1. loss of PF3 from Ir(PF3)4 to give Ir(PF3)3 in the gas phase: B2GP-PLYP-D3(BJ)//ωB97X-D3(BJ) (remark: not checked against measurements) bond dissociation energy at 0 K 1.89 eV
2. gas-phase dissociation BBr3(thf)⁻ (in loosely held pieces) → BBr2(thf)⁻ (as loosely held pieces) + Br, thf: tetrahydrofuran: ωB97M-V//ωB97X-D3(BJ) (remark: not checked against measurements) dissociation energy at 0 K 3.35 eV
3. hexagonal Zr5Ir3 in P6_3/mcm, no. 193, structure optimized with r2SCAN: r2SCAN + SOC ballistic conductance per area (across the (0001) plane) 0.455 ×10¹⁵ S/m², ballistic conductance per area (across the (10-10) plane) 0.217 ×10¹⁵ S/m², ballistic conductance per area (across the (11-20) plane) 0.217 ×10¹⁵ S/m², ballistic conductance per area (across the (10-11) plane) 0.395 ×10¹⁵ S/m²
4. tetragonal (P42/nmc) Hf0.5Zr0.5O2 with B on 12.5% of the cation sites and compensating vacancies on 3.12% of the O sites, stress-free, one quasi-random Hf14Zr14B4O62 cell: r2SCAN+rVV10 (remark: this method missed its lab check; the tetragonal cell is distorted, and is tetragonal only on average) energy relative to the polar Pca21 phase 68.4 meV per formula unit
5. P at a Σ = 11 (332)[1-10] symmetric tilt GB in body-centred cubic Mo, solute coverage of one atom per 0.93 nm²: PBEsol (remark: the same calculation in r2SCAN missed its lab check) segregation energy from a substitutional site in bulk Mo (negative if bound) (most stable site) -1.20 eV
6. vapor-phase ligand metathesis of Si(CH3)4 with Zn(C2H5)2 giving Si(CH2CH3)(CH3)3 and Zn(C2H5)(CH3): ωB97M-V//ωB97X-D3(BJ) (remark: not checked against measurements) activation enthalpy at 298 K (from separated reactants, singlet path) 205.1 kJ/mol
7. Nb2O5 glass, one Ar atom, TS geometry at one supercell's bottleneck, ringed by 7 Nb and 7 O atoms and centred 1.86 Å from the nearest atom of the empty host, with a closest Ar–O contact of 2.46 Å: r2SCAN+rVV10 (remark: a learned potential made the glass; bonds of the glass change) harmonic wavenumber of the guest with the glass held still (highest mode) 290 cm-1, harmonic wavenumber of the guest with the glass held still (2nd highest mode) 190 cm-1
8. isolated HfO2(111) slab of 5 cation planes built from the cubic P-43m phase, at +1.5% biaxial strain, bare, held to its symmetry: r2SCAN+rVV10 (remark: not checked against measurements; keeps its phase only while its symmetry is held) effective coordination number in cation layer 1 (counted from the polarization's positive face) 6.3, effective coordination number in cation layer 2 (counted from the polarization's positive face) 7.2, effective coordination number in cation layer 3 (counted from the polarization's positive face) 7.2, effective coordination number in cation layer 4 (counted from the polarization's positive face) 7.3, effective coordination number in cation layer 5 (counted from the polarization's positive face) 6.3
9. amorphous In-Ga-Zn-O (In:Ga:Zn = 1:1:4), H atom (neighbours Ga at 1.65 Å (which has 3 O), Zn at 1.72 Å (3 O); nearest O at 2.79 and 2.80 Å) at an O vacancy holding one H (charge -1; as H on metal; the missing O was bonded to 2 Ga and 1 Zn; nearest metals Ga at 1.8 Å, Zn at 1.9 Å, Ga at 2.7 Å, Ga at 3.1 Å and Ga at 3.4 Å): HSE06 on r2SCAN geometries (remark: such values missed their lab check, which had only other elements; a learned potential made the glass; it may ionize in a larger cell; metals trap two of the electrons, and in HSE06 such forms are almost never as stable as charge +1) quadrupole coupling C_Q of ²H 0.086 MHz, field-gradient asymmetry η 0.18
10. polar Pca2₁ ZrO2 containing Ba on 3.12% of cation sites together with compensating O-site vacancies on 1.56% of O sites, (001) film with ε_xx = ε_yy = +3% in the film plane, one Zr31BaO63 SQS supercell, homogeneous reversal via space group Pbcm, O atoms traversing the cation planes: r2SCAN+rVV10 volume per cation site (at the transition state) 34.46 Å³, calculated band gap (at the transition state) 3.2 eV
11. interstitial chlorine in amorphous indium zinc oxide (In:Zn = 1:5), at a site where it rests at charge -1 as a chloride ion, with Cl bonded to Zn at 2.55 Å, In at 2.55 Å, Zn at 2.77 Å, Zn at 2.81 Å, Fermi level at the conduction band minimum, against ½Cl2: DD-PBE0 (remark: a learned potential made the glass; not checked against measurements; one site in one model; includes a lasting rearrangement of the glass) formation energy (charge -1) -1.21 eV
12. gas-phase conversion of BBr3 to BBr2SiH3 via silylation by Si2H6 with release of SiH3Br: ωB97X-D3(BJ) B-Si distance (new bond in the first product) 2.01 Å, B-Si Mayer bond order (new bond in the first product) 0.97, Hirshfeld charge on the B in the first product 0.03 e, Si-Br distance (new bond in the second product) 2.21 Å, Si-Br Mayer bond order (new bond in the second product) 1.13, Hirshfeld charge on the Si in the second product 0.31 e